* Pt4CuAl3 (space group Fmmm), (100) face, 4.0 Å film: HSE06 near-Fermi-level density of states (DOS, window half-width ≈ 0.2 eV) 0.357 states/eV per atom
* Ba2SnTe3 (space group P-3m1): MACE-MPA-0 (machine-learned potential) (remark: without LO-TO splitting) highest-frequency Γ mode without LO–TO splitting 130 1/cm
* Y4CBiSb (space group Cmcm): mBEEF calculated band gap 0.00 eV
* TiVO4 (space group I-4m2): CHGNet 0.3.0 (machine-learned potential) mixing energy relative to TiO2 and VO2 in the I41/amd structure 2.960 meV per atom
* RuPdGa2 (space group P4/mmm): WC near-Fermi-level density of states (DOS, window half-width ≈ 0.2 eV) 0.257 states/eV per atom, average band velocity magnitude at EF 7.230 10⁵ m/s
* NbWV2S8 (space group Pmm2), neutral Vac_S (next to 2 Nb and 1 V), 24-atom cell: vdW-DF-cx near-Fermi-level density of states (DOS, window half-width ≈ 0.4 eV) 0.496 states/eV per atom, net spin magnetisation per cell 0.001 μ_B, largest on-site spin moment 0.001 μ_B
* Ta3NbW2Ru2 (space group Pmm2), neutral Ta_Ru, 32-atom cell: HSE06 near-Fermi-level density of states (DOS, window half-width ≈ 0.4 eV) 0.380 states/eV per atom
* In2GaPSb2 (space group I-4m2), (100) face, 10.9 Å film: LDA ionization potential (IP) 4.72 eV